Computed values

| crystal | space group | method | theoretical smallest direct gap [eV] |
|---|---|---|---|
| Hf4Sn2SiGeO16 | P-4m2 | BLYP | 3.450 |